Computed values

| Crystal | Functional | Remark | Result |
|---|---|---|---|
| amorphous La₀.₆₂Hf₀.₃₈O₀.₉₃N₀.₅ | r2SCAN+rVV10 | a learned potential made the glass; this method failed its lab check; its conductivities tend to be low | harmonic (Allen-Feldman) thermal conductivity at 600 K 0.792 W/m-K |
| amorphous Si62Y38 oxide | r2SCAN+rVV10 | a learned potential made the glass; this method failed its lab check; its conductivities tend to be low | harmonic (Allen-Feldman) thermal conductivity at 600 K 0.867 W/m-K |
| amorphous Al₀.₈₉Si₀.₁₁O₀.₆₂N₀.₆₂ | r2SCAN+rVV10 | a learned potential made the glass; this method failed its lab check; its conductivities tend to be low | harmonic (Allen-Feldman) thermal conductivity at 600 K 1.88 W/m-K |
| amorphous Sb54Ge15Se31 | r2SCAN+rVV10 | a learned potential made the glass; this method failed its lab check; its conductivities tend to be low | harmonic (Allen-Feldman) thermal conductivity at 600 K 0.163 W/m-K |
| amorphous (Ga₂O₃)₀.₂₉(SnO₂)₀.₄₅₂(ZnO)₀.₂₅₈ | r2SCAN+rVV10 | a learned potential made the glass; this method failed its lab check; its conductivities tend to be low | harmonic (Allen-Feldman) thermal conductivity at 100 K 0.479 W/m-K; harmonic (Allen-Feldman) thermal conductivity at 150 K 0.643 W/m-K; harmonic (Allen-Feldman) thermal conductivity at 200 K 0.756 W/m-K; harmonic (Allen-Feldman) thermal conductivity at 250 K 0.834 W/m-K; harmonic (Allen-Feldman) thermal conductivity at 400 K 0.957 W/m-K; harmonic (Allen-Feldman) thermal conductivity at 500 K 0.994 W/m-K |
| amorphous Si₈₅B₁₅ (ρ = 2.456 g/cm³) | r2SCAN+rVV10 | a learned potential made the glass; this method failed its lab check; its conductivities tend to be low | harmonic (Allen-Feldman) thermal conductivity at 600 K 0.808 W/m-K |
| a-Al–Si–O–N (27.7 at.% Al, 14.9 at.% Si, 29.9 at.% O and 27.6 at.% N) | r2SCAN+rVV10 | a learned potential made the glass; this method failed its lab check; its conductivities tend to be low | harmonic (Allen-Feldman) thermal conductivity at 100 K 0.533 W/m-K; harmonic (Allen-Feldman) thermal conductivity at 150 K 0.855 W/m-K; harmonic (Allen-Feldman) thermal conductivity at 200 K 1.10 W/m-K; harmonic (Allen-Feldman) thermal conductivity at 250 K 1.29 W/m-K; harmonic (Allen-Feldman) thermal conductivity at 400 K 1.60 W/m-K; harmonic (Allen-Feldman) thermal conductivity at 500 K 1.71 W/m-K |
| amorphous (SiO₂)₀.₈₁₇(Al₂O₃)₀.₁₈₃ | r2SCAN+rVV10 | a learned potential made the glass; the cells have voids; this method failed its lab check; its conductivities tend to be low | harmonic (Allen-Feldman) thermal conductivity at 100 K 0.443 W/m-K; harmonic (Allen-Feldman) thermal conductivity at 150 K 0.627 W/m-K; harmonic (Allen-Feldman) thermal conductivity at 200 K 0.757 W/m-K; harmonic (Allen-Feldman) thermal conductivity at 250 K 0.852 W/m-K; harmonic (Allen-Feldman) thermal conductivity at 400 K 1.02 W/m-K; harmonic (Allen-Feldman) thermal conductivity at 500 K 1.08 W/m-K |
| amorphous Ge₂₃Sb₂₀Te₁₉S₃₈ (at.%) | r2SCAN+rVV10 | a learned potential made the glass; this method failed its lab check; its conductivities tend to be low | harmonic (Allen-Feldman) thermal conductivity at 100 K 0.144 W/m-K; harmonic (Allen-Feldman) thermal conductivity at 150 K 0.155 W/m-K; harmonic (Allen-Feldman) thermal conductivity at 200 K 0.160 W/m-K; harmonic (Allen-Feldman) thermal conductivity at 250 K 0.162 W/m-K; harmonic (Allen-Feldman) thermal conductivity at 400 K 0.165 W/m-K; harmonic (Allen-Feldman) thermal conductivity at 500 K 0.166 W/m-K |
| amorphous Al89La11 oxide | r2SCAN+rVV10 | a learned potential made the glass; this method failed its lab check; its conductivities tend to be low | harmonic (Allen-Feldman) thermal conductivity at 600 K 1.56 W/m-K |
| a-Hf₁₄.₄Ti₈.₂Si₆.₅Al₅.₁O₆₅.₈ | r2SCAN+rVV10 | a learned potential made the glass; this method failed its lab check; its conductivities tend to be low | harmonic (Allen-Feldman) thermal conductivity at 100 K 0.368 W/m-K; harmonic (Allen-Feldman) thermal conductivity at 150 K 0.525 W/m-K; harmonic (Allen-Feldman) thermal conductivity at 200 K 0.646 W/m-K; harmonic (Allen-Feldman) thermal conductivity at 250 K 0.736 W/m-K; harmonic (Allen-Feldman) thermal conductivity at 400 K 0.891 W/m-K; harmonic (Allen-Feldman) thermal conductivity at 500 K 0.942 W/m-K |
| amorphous Zr61Ti39 oxide | r2SCAN+rVV10 | a learned potential made the glass; this method failed its lab check; its conductivities tend to be low | harmonic (Allen-Feldman) thermal conductivity at 100 K 0.490 W/m-K; harmonic (Allen-Feldman) thermal conductivity at 150 K 0.720 W/m-K; harmonic (Allen-Feldman) thermal conductivity at 200 K 0.887 W/m-K; harmonic (Allen-Feldman) thermal conductivity at 250 K 1.01 W/m-K; harmonic (Allen-Feldman) thermal conductivity at 400 K 1.19 W/m-K; harmonic (Allen-Feldman) thermal conductivity at 500 K 1.25 W/m-K |
| amorphous Ge₁₄Te₃₉Se₄₇ (at.%) | r2SCAN+rVV10 | a learned potential made the glass; this method failed its lab check; its conductivities tend to be low | harmonic (Allen-Feldman) thermal conductivity at 600 K 0.131 W/m-K |
| amorphous Hf₀.₆₄Al₀.₃₆O₀.₇₈N₀.₆₉ | r2SCAN+rVV10 | a learned potential made the glass; this method failed its lab check; its conductivities tend to be low | harmonic (Allen-Feldman) thermal conductivity at 100 K 0.352 W/m-K; harmonic (Allen-Feldman) thermal conductivity at 150 K 0.493 W/m-K; harmonic (Allen-Feldman) thermal conductivity at 200 K 0.611 W/m-K; harmonic (Allen-Feldman) thermal conductivity at 250 K 0.703 W/m-K; harmonic (Allen-Feldman) thermal conductivity at 400 K 0.862 W/m-K; harmonic (Allen-Feldman) thermal conductivity at 500 K 0.914 W/m-K |
| amorphous Hf53Y47 oxynitride with 22% N | r2SCAN+rVV10 | a learned potential made the glass; this method failed its lab check; its conductivities tend to be low | harmonic (Allen-Feldman) thermal conductivity at 600 K 0.939 W/m-K |
| amorphous Ta₂O₅–Al₂O₃ (83 mol% Ta₂O₅, 17 mol% Al₂O₃) | r2SCAN+rVV10 | a learned potential made the glass; this method failed its lab check; its conductivities tend to be low | harmonic (Allen-Feldman) thermal conductivity at 100 K 0.346 W/m-K; harmonic (Allen-Feldman) thermal conductivity at 150 K 0.465 W/m-K; harmonic (Allen-Feldman) thermal conductivity at 200 K 0.551 W/m-K; harmonic (Allen-Feldman) thermal conductivity at 250 K 0.615 W/m-K; harmonic (Allen-Feldman) thermal conductivity at 400 K 0.728 W/m-K; harmonic (Allen-Feldman) thermal conductivity at 500 K 0.767 W/m-K |